DFT results

According to HSE06 ΔSCF on r²SCAN+rVV10 geometries, a surface O atom (bonded to 3 Al, and to Ti of the adsorbate; 0.1 Å below the adsorbate-free surface's top heavy atom; one of 3 alike) beside intact adsorbed Ti(OMe)4 on bare, unpassivated (0001) surface of the α polymorph of Al$_2$O$_3$ (areal coverage of 0.73 per square nanometer) (remark: its lab check passed, but had no case like this) has a core-level O 1s binding energy (from the vacuum level of the adsorbate-free surface, calibrated to one measured line) of 535.81 eV and a core-level O 1s binding-energy shift (relative to the substrate's own line) of 0.58 eV.
According to PBEsol ΔSCF on r²SCAN+rVV10 geometries, an O atom (bonded to H and C, and to In of the surface) of intact adsorbed iPrOH on bare InP(110) (coverage 0.68 per nm²) (remark: its lab check passed, but had no case like this) has a core-level O 1s binding energy (from the vacuum level of the adsorbate-free surface, calibrated to one measured line) of 537.81 eV.